Calculations on monoclinic (P21/c) HfO2 with Y on 6.25% of the cation sites and V on 6.25% of the cation sites (stress-free, one quasi-random Hf28Y2V2O64 cell) with HSE06 on r²SCAN+rVV10 geometries (remark: not checked against measurements) yield an energy relative to the polar Pca21 phase of -59.3 meV per formula unit.

With r2SCAN, we obtain for an O atom (bonded to 4 Zn; 2.98 Å from the defect) at an O vacancy holding one H (charge +1; as H on metal; the missing O was bonded to 1 Ga and 3 Zn; nearest metals Ga at 1.9 Å, Zn at 2.1 Å, Zn at 2.7 Å, Ga at 2.8 Å and Zn at 3.1 Å) in amorphous Ga-Zn-O with Ga:Zn = 1:1 (remark: such values missed their lab check; a learned potential made the glass) a quadrupole coupling C_Q of ¹⁷O of 2.47 MHz and a field-gradient asymmetry η of 0.31.

With LAK on r²SCAN geometries, we obtain for an In atom (bonded to 5 O; 3.36 Å from the defect) at interstitial H (charge +1; as a hydroxyl; nearest metals Ga at 2.4 Å, Ga at 2.5 Å, Ga at 2.5 Å, Zn at 2.6 Å and In at 3.1 Å) in amorphous indium gallium zinc oxide with an atomic ratio of In:Ga:Zn = 1:3:2 (remark: such values missed their lab check, which had only other elements; a learned potential made the glass) a quadrupole coupling C_Q of ¹¹⁵In of 286 MHz.

With r²SCAN+rVV10 on rev-vdW-DF2 geometries, we obtain for an ordered monolayer of the phosphonic acid C6H7O3P (R-PO(OH)2 → RPO3H* + ½ H2, R = phenyl) on pristine Cu(110) (remark: not checked against measurements; a thicker slab binds a little more weakly; a small difference, which magnifies errors) a reaction energy per added molecule (on going from 3.19 to 3.72 per nm², negative if favourable) of -3.9 eV.

Calculations on an F atom (bonded to Si; one of 2 alike) of intact adsorbed SiF2 on α-cristobalite SiO2(101) with 2.4 OSiMe3 and 2.4 OH per nm² (coverage 0.61 per nm²) with r²SCAN+rVV10 (remark: one of several forms of this termination; at best metastable, as a reacted form is lower) yield a bond length F-Si of 1.62 Å and a height above the adsorbate-free surface's top heavy atom of -2.4 Å.

With r²SCAN on HSE06 geometries, we obtain for an yttrium dopant on a lanthanum site next to a vacancy on the oxygen sublattice in A-type La₂O₃ (charge -1, spin 1/2, on the O site with 6 La at a mean 2.73 Å, about C1 symmetry, nucleus: La with 7 O at 2.36 to 2.84 Å, with the most spin) (remark: this charge is never the stable one; the defect's images may have set the spin's place; the isotropic part lacks core polarization) an isotropic ¹³⁹La hyperfine coupling a of -4.47 MHz and an axial ¹³⁹La hyperfine coupling b (A∥ = a + 2b) of 4.48 MHz.

With HSE06 on r²SCAN geometries, we obtain for a-C:H (36% H) containing one added Ag atom (mean over cells' lowest sites) (remark: not checked against measurements; the glass is a bond-switching model; charge or spin leaves the guest in some cells; an electronic state is unsure) a transition level above valence band (+1/0) of 1.54 eV and a transition level above valence band (0/-1) of 2.38 eV.

With PW6B95-D3(BJ)//ωB97X-D3(BJ), we obtain for the post-reaction complex of the gas-phase protolysis Si(NH₂)(OCH₃)₃ + NH₃ → Si(NH₂)₂(OCH₃)₂ + CH₃OH (singlet) (remark: not checked against measurements) an enthalpy at 298 K relative to the separated reactants of 19.4 kJ/mol.